DFT results

When the reaction Si-O + HBr → Si-Br + H-O of one molecule with one Si-O bond in organosilicate glass (SiCOH) with CH3/Si = 1/3 (Si30C10O55H30 model) (one bond selected for low E_TS, r = 1.62 Å, CN(attacked Si) = 4 O, CN(leaving O) = 2 Si, θ(Si–O–Si) = 122°) is calculated with r2SCAN on r2SCAN+rVV10 geometries (remark: the same calculation in r2SCAN+rVV10 missed its lab check on reaction energies; the glass is a bond-switching model; the attacked bond doesn't fully break), the reaction energy (from the free gas and the empty glass, negative if favourable) is 0.61 eV.

When O vacancy in the vicinity of the a-SiO2/a-La2O3 interface (d = 1.6 Å from interface 1 into a-SiO2, local coordination 2 × Si, E_F = E_V (a-La2O3), μ ref. O2 molecule) is calculated with HISS (remark: one site in one model; not checked against measurements), the formation energy (charge 0) is 5.95 eV.